First-principles data

With r²SCAN, we obtain for a freestanding 1.13-nm-thick (110)-oriented thin film of MoSi2 (I4/mmm) (5-atomic-layer film with current flowing along [1-10] at 300 K) (remark: not checked against measurements) a width-normalized ballistic conductance at ΔEF = -0.2 eV of 4.26 G₀/nm, a width-normalized ballistic conductance at ΔEF = -0.1 eV of 4.65 G₀/nm, a width-normalized ballistic conductance at ΔEF = +0.1 eV of 6.25 G₀/nm and a width-normalized ballistic conductance at ΔEF = +0.2 eV of 7.86 G₀/nm. With HSE06 on r²SCAN geometries, we obtain for an O atom (bonded to 2 In, 1 Ga and 1 Zn at 1.87 to 2.50 Å) in low-density a-InGaZnO4 (ρ = 5.53 g/cm³) (defect-free, melt-quenched sample 6) (remark: such values missed their lab check; a learned potential made the glass) an oxygen-17 quadrupolar coupling C_Q of -2.92 MHz. Calculations on Mn_Si in beta-SiC (defect charge +1, spin magnetic moment 2 μB) with HSE06 (remark: from a small supercell, whose images affect the defect strongly) yield a shortest Mn–C distance around Mn (×4) of 1.91 Å and a harmonic manganese–carbon stretch constant for the 4 closest carbon atoms of 9.2 eV/Å². Calculations on interstitial O in amorphous In-Ga oxide (In:Ga = 1:5) (at a site where it rests at charge 0 as a peroxide ion, with O bonded to Ga at 1.94 Å, Ga at 1.95 Å, and O bonded to Ga at 1.94 Å) with r²SCAN (remark: a learned potential made the glass; not checked against measurements, and a related check on crystals missed; a single hole may be bound too weakly; one site in one model) yield a (0/1-) defect level below the bottom of the conduction band of 0.69 eV and an acceptor ionization energy (0/1-) of 0.99 eV. With HSE06-D3(BJ)//r²SCAN+rVV10 with a ωB97M-V cluster correction, we obtain for the reaction O-WCl4* + AlMe3 → O-WMeCl3* + AlMe2Cl (ligand swap with a co-reactant; following O-H* + WCl5 → O-WCl4* + HCl; the grafted W is bonded to one O and one OH of the surface) on α-cristobalite SiO2(101) with 4.9 single silanols per nm² (1.63 nm² cell) (remark: not checked against measurements) an adsorption energy before reaction, E(adsorbed) − E(separated) of -1.13 eV, an energy change on going from the separated reactants to the separated products of -0.74 eV, an E(adsorbed products) − E(separated reactants), before desorption of -2.11 eV and a desorption energy of the gaseous product of 1.37 eV. With GGA-PBEsol, we obtain for layered hexagonal Al0.75Sc0.25N alloyed with Gd (2.08% of the cation sublattice), flat layers imposed (zero external stress, random alloy modelled by one Al35Sc12GdN48 SQS) (remark: not checked against measurements) a ΔE relative to wurtzite of 85.2 meV per formula unit. Calculations on the reaction Ti(C6H6)2(g) + Al(CH3)3(g) → TiAl(s) + 2 C6H6(g) + 3/4 C2H4(g) + 3/2 CH4(g) with rev-vdW-DF2 (remark: this method missed its lab check, putting depositions too far uphill) yield an electronic contribution to the reaction energy of -0.95 eV, a reaction free energy at 200 °C with each gas at 1 bar of -2.04 eV, a reaction free energy at 300 °C with each gas at 1 bar of -2.28 eV and a reaction free energy at 400 °C with each gas at 1 bar of -2.50 eV. Calculations on the gas-phase reaction Rh(CO)3(NO) → Rh(CO)3 + NO with a collision-limit estimate on r²SCAN-D4//PBE0-D3(BJ) (remark: not checked against measurements) yield a log10 of an upper bound on the high-pressure rate constant in s⁻¹ at 200 °C of -1.9, a log10 of an upper bound on the high-pressure rate constant in s⁻¹ at 300 °C of 1.8 and a log10 of an upper bound on the high-pressure rate constant in s⁻¹ at 400 °C of 4.3. With r²SCAN, we obtain for an O atom (bonded to 2 In and 1 Ga; 2.78 Å from the defect) at an O vacancy holding two H (charge 0; as two H on metals; the missing O was bonded to 3 In and 1 Zn; nearest metals In at 2.1 Å, In at 2.2 Å, Zn at 2.3 Å, In at 3.1 Å and In at 3.2 Å) in amorphous In-Ga-Zn-O (In:Ga:Zn = 10:1:1) (remark: not checked against measurements; a learned potential made the glass; with the core hole its sign may differ) an initial-state O 1s core-level shift (CLS) from the mean O binding energy in the defect-free film of -0.77 eV and an initial-state O 1s core-level binding energy shift relative to the same atom in the defect-free structure of -0.64 eV. Calculations on nitrogen substituting for oxygen in amorphous indium gallium zinc oxide (In:Ga:Zn = 2:1:1) (original O-site coordination: Ga, Zn and In at 1.84, 1.86 and 2.14 Å, respectively) with r²SCAN (remark: a learned potential made the glass; not checked against measurements, and a related check on crystals missed; a single hole may be bound too weakly; one site in one model; includes a lasting rearrangement of the glass) yield an effective correlation energy U_eff of -0.43 eV. Calculations on the gas-phase dissociative electron attachment e⁻ + SeH(vinyl) → Se(vinyl)⁻ + H with CCSD(T)//ωB97X-D3(BJ) (remark: not checked against measurements) yield a thermochemical threshold at 0 K of 1.03 eV. Calculations on the gas-phase dissociative electron attachment e⁻ + BMe2I → BMe2 + I⁻ with ωB97M-V//ωB97X-D3(BJ) (remark: not checked against measurements) yield a thermochemical threshold at 0 K of 0.76 eV. Calculations on As_N in beta-Si3N4 (charge -3, spin 1/2, on the N site with 3 Si at a mean 1.74 Å, about C1 symmetry, nucleus: N with 3 Si at 1.70 to 1.82 Å, 4.11 Å from the atom with the most spin) with r²SCAN on HSE06 geometries (remark: this charge is never the stable one; in a test radical the isotropic part was over 25% off the all-electron value) yield an isotropic ¹⁴N hfcc of 19.4 MHz and a ¹⁴N anisotropic hyperfine constant b (A∥ = a + 2b) of 2.31 MHz. Calculations on an In atom (bonded to 4 O; to 5 O without the defect; 2.10 Å from the defect) at an O vacancy holding two H (charge +2; as one H on metal and a hydroxyl; the missing O was bonded to 3 In; nearest metals In at 2.1 Å, In at 2.2 Å, In at 2.9 Å, Zn at 3.5 Å and In at 3.6 Å) in amorphous InZnO_x (In/Zn = 1/5) with r²SCAN (remark: not checked against measurements; a learned potential made the glass; without the cell's charged background, about 0.2 eV higher per unit of positive charge; with the core hole its sign may differ) yield an initial-state In 1s core-level shift (CLS) from the mean In binding energy in the defect-free film of 0.48 eV and an initial-state In 1s core-level binding energy shift relative to the same atom in the defect-free structure of 0.42 eV. With LAK on r²SCAN geometries, we obtain for a Zn atom (bonded to 4 O; 3.60 Å from the defect) at an O vacancy holding two H (charge +2; as one H on metal and a hydroxyl; the missing O was bonded to 2 In and 2 Zn; nearest metals In at 2.0 Å, Zn at 2.5 Å, In at 2.8 Å, Zn at 3.1 Å and Zn at 3.5 Å) in amorphous In-Ga-Zn-O (In:Ga:Zn = 1:1:2) (remark: such values missed their lab check; a learned potential made the glass) a QCC C_Q for Zn-67 of 20.1 MHz. With RPBE + defect scattering theory, we obtain for interstitial N in Al4Ca (I4/mmm) (remark: not checked against measurements) an orientationally averaged specific residual resistivity (dilute limit) of 30.9 μΩ cm per at.%. With LAK on r²SCAN geometries, we obtain for C-substituted GaAs (F-43m, 3.7% C occupancy on the As site, 8.1×10²⁰ cm⁻³) (neutral dopants on a regular lattice, r2SCAN cell of the dopant-free crystal, SOC off) (remark: not checked against measurements) a dopant-induced shift of the lowest CBM sublevel of -0.257 eV, a lowest-sublevel spectral weight of the split conduction band minimum (CBM) of 69 %, a ΔE of the second-lowest split CBM level (doped minus undoped) of 0.310 eV and an unfolding weight of the second CBM sublevel in order of increasing energy of 28 %. Calculations on the neutral complex [Zn(H3SiO4)(OH)(H2O)4] in water (octahedral, singlet, ligand bound by 1 O, protonated at O ×3; ligand, in any protonation state: silicate) with B3LYP-D4/C-PCM with no outer waters yield a bond distance R(Zn–O) to the ligand of 2.029 Å, a Zn–O(hydroxide) bond distance of 2.010 Å, a minimum Zn–O(H2O) bond distance of 2.213 Å and a longest Zn–O(aqua) distance of 2.257 Å. Calculations on the etch step (*Si)3SiF + HF(g) → (*Si)2SiF2 + *SiH (HF breaking the Si-Si back bond) on Si(111) whose top-layer Si atoms each carry one H (cell area 1.15 nm²) with r²SCAN+rVV10 (remark: this method missed its lab check on barriers) yield a barrier height measured from the adsorbed state of 1.75 eV, a relative energy of the transition state, with the separated reactants as zero of 1.46 eV and a reverse reaction barrier of 2.11 eV. Calculations on Mo–ligand bond cleavage in Mo((CH3)3CN)(N(CH3)2)* yielding Mo(N(CH3)2)* + (CH3)3CN* on Mo(111) with optB88-vdW//rev-vdW-DF2 (remark: the same calculation in rev-vdW-DF2 missed its lab check) yield an energy barrier for the surface reaction from the adsorbed initial state of 1.23 eV. Calculations on the bcc Mo(001) / Al-terminated CsCl-type RuAl(001) junction (bottom-to-top order, ≤2.8% strain, close-packed directions aligned) with GGA-PBEsol (remark: the same calculation in r2SCAN missed its lab check; an idealized interface) yield a Wa for RuAl over Mo of 4.42 J m⁻². Calculations on a vacuum-separated HfO2 (010) slab containing 6 cation planes and constructed from the antipolar orthorhombic structure (space group Pbca) (indices based on a 10.0 × 5.2 × 5.0 Å unit cell, +3% in-plane biaxial strain, no adsorbates) with r²SCAN+rVV10 (remark: the same calculation in HSE06 missed its lab check; the k-mesh can miss a band edge) yield an ionization energy (IE) from the bulk VBM to the mean vacuum level of the two faces of 8.43 eV. With optB88-vdW//rev-vdW-DF2, we obtain for CHCHCH on Ni/Si-terminated NiSi(111) with 13.0 preadsorbed Si atoms per nm² (A = 1.16 nm²) (remark: the same calculation in rev-vdW-DF2 missed its lab check on clean surfaces) a formation energy with CH4(g) and H2(g) as reference states of 2.61 eV and a change in adsorption energy relative to the clean surface (positive = weaker binding) of 0.22 eV. With ωB97M-V/C-PCM//B3LYP-D4, we obtain for the solution-phase reaction HCl + Si(OH)3(OSiH3) → SiH3(OH) + SiCl(OH)3 (solvent: water) (1 M undissociated species in pure water, implicit solvent only) (remark: checked against only a few measurements) a change in Gibbs energy on reaction at 25 °C of 20.6 kJ mol⁻¹.